Computed values

isotropic Eliashberg theory in PBEsol gives tetragonal Ac2RhTl4In4 (P4/mmm) a T_c (isotropic Migdal–Eliashberg) of 0.1 K.
r²SCAN+rVV10 predicts that rhombohedral BaGa2As2O7 (R-3) has a volume of 17 A^3/atom.
r2SCAN gives tetragonal zinc carbodiimide (I-4m2) an E_f of -0.1 eV atom⁻¹.
r2SCAN gives monoclinic CsNaO (P21/c) a volume of 23 A^3/atom.
Boltzmann equation in PET-OMat, on a structure that the potential relaxed and DFT didn't gives orthorhombic strontium monouranate (Cmmm) (temperature: 300) an off-diagonal share of the lattice thermal conductivity at 300 K in an MLIP-based BTE calculation of 2 %, a proportion of heat-carrying phonon scattering due to 4-phonon interactions at 300 K (Peierls-Boltzmann equation, machine-learning force field) of 7 % and a phonon mean free path at 50% cumulative lattice thermal conductivity at 300 K (BTE, machine-learning potential) of 24.3 nm.
time-dependent r²SCAN gives GeSi2N4 (Fd-3m) a main EELS peak energy (TDDFT) of 25.6 eV.
r²SCAN+rVV10 gives rhombohedral Mg5SiSb2 (R-3m) an average electron effective mass of 0.31 m0.
an independent-particle absorption spectrum (r²SCAN, shifted to HSE06's gap) gives ThGeO4 (I41/amd) an α(589 nm) of 0.00 per μm, a birefringence Δn at 589 nm of 0.061 and a calculated absorption onset relative to the band gap of 0.28 eV.